{"formula": "rhombohedral CaInBr3", "sg": "R3m, rhombohedral", "case": "on the lattice of CaInCl3", "xc": "TASK", "theoretical band gap [eV]": 5.32}
{"formula": "tetragonal LuZn4", "sg": "I4/mmm, tetragonal", "xc": "DFT (r2SCAN)", "theoretical band gap [eV]": 0.00}
{"formula": "PtBi", "sg": "P63/mmc", "case": "on the lattice of PtSb", "xc": "TM", "theoretical band gap [eV]": 0.00, "lab value": "unstrained PtBi (B8_1, P63/mmc): band gap = 0 eV (a metal, no gap)"}
{"formula": "rhombohedral TiZrCN", "sg": "R3m, rhombohedral", "case": "-2.4% uniaxial strain along [1-100]", "xc": "hybrid DFT (HSE06)", "theoretical band gap [eV]": 0.00}
{"formula": "rhombohedral ScCuF6", "sg": "R-3m, rhombohedral", "xc": "r2SCAN0", "theoretical band gap [eV]": 4.07}
{"formula": "Ba4P2S", "sg": "Fd-3m", "xc": "DFT (r2SCAN)", "theoretical band gap [eV]": 1.35}
{"formula": "Sc2CoGaGe", "sg": "C2/m", "case": "-4.5% uniaxial strain along [100]", "xc": "DFT (PBEsol)", "theoretical band gap [eV]": 0.00}
{"formula": "trigonal ZnSiSe", "sg": "P3m1, trigonal", "xc": "DFT (PBEsol)", "theoretical band gap [eV]": 0.00}
{"formula": "monoclinic BaSn2O3", "sg": "C2/c, monoclinic", "xc": "DD-RSH-CAM", "theoretical band gap [eV]": 2.04}
{"formula": "trigonal SrRuTeO6", "sg": "P312, trigonal", "xc": "r2SCAN0", "theoretical band gap [eV]": 3.14}
{"formula": "monoclinic Au3Cu7", "sg": "C2/m, monoclinic", "case": "-1.2% uniaxial strain along [100]", "xc": "HISS", "theoretical band gap [eV]": 0.00}
{"formula": "monoclinic MgCd2Te3", "sg": "Cc, monoclinic", "xc": "MN12-SX", "theoretical band gap [eV]": 2.08}
{"formula": "cubic LiLuNiSn", "sg": "F-43m, cubic", "xc": "HISS", "theoretical band gap [eV]": 0.51}
{"formula": "monoclinic In2Ga3P4Sb", "sg": "Cm, monoclinic", "case": "-1.2% uniaxial strain along [010]", "xc": "DFT (PBEsol)", "theoretical band gap [eV]": 0.55}
{"formula": "tetragonal Na2H4InO4I", "sg": "P4/nmm, tetragonal", "xc": "GW (G0W0 from r2SCAN)", "theoretical band gap [eV]": 5.73}
{"formula": "tetragonal SmMnGe", "sg": "P4/nmm, tetragonal", "xc": "hybrid DFT (HSE06)", "theoretical band gap [eV]": 0.00}
{"formula": "tetragonal Ti2Cr", "sg": "I4/mmm, tetragonal", "case": "+1.5% biaxial strain in the (001) plane", "xc": "TASK", "theoretical band gap [eV]": 0.00}
{"formula": "orthorhombic ordered Be2Hf0.25Ti0.75", "sg": "Fmmm, orthorhombic", "xc": "r2SCAN+SOC", "theoretical band gap [eV]": 0.00}
{"formula": "triclinic C10H6Te2", "sg": "P-1, triclinic", "case": "-2.4% biaxial strain in the (001) plane", "xc": "M06-HF", "theoretical band gap [eV]": 7.82}
{"formula": "tetragonal BeMnS2", "sg": "I-42d, tetragonal", "xc": "hybrid DFT (HSE06)", "theoretical band gap [eV]": 3.89}
{"formula": "hexagonal Hf3Zr3PtSb2", "sg": "P-62m, hexagonal", "xc": "MS0", "theoretical band gap [eV]": 0.00}
{"formula": "orthorhombic Rh5Cu2", "sg": "Immm, orthorhombic", "case": "-1.2% uniaxial strain along [001]", "xc": "HSE12s", "theoretical band gap [eV]": 0.00}
{"formula": "orthorhombic YInPt2O7", "sg": "Imma, orthorhombic", "xc": "BLYP", "theoretical band gap [eV]": 1.77}
{"formula": "PtP", "sg": "R-3m", "xc": "r2SCAN-L", "theoretical band gap [eV]": 0.00}